Computed values

Within DFT-r2SCAN, ulexite (NaCaB5O6(OH)6·5H2O) is found to have a computed least direct gap of 5.88 eV.
Ag2RbSbS4 (P3_221, #154) was studied in DFT-PBEsol, where its computed least direct gap equals 0.60 eV.
EuCdGeSe4 (Ama2) (on the r2SCAN+rVV10 structure) was studied in B3LYP, where its computed least direct gap equals 1.71 eV. When it is measured, the band gap is 2.25 eV (orthorhombic).
Within MS2, trigonal Te (P3_121, #152) is found to have a computed least direct gap of 0.12 eV. Measurements on it find a band gap of 0.34 eV (bulk).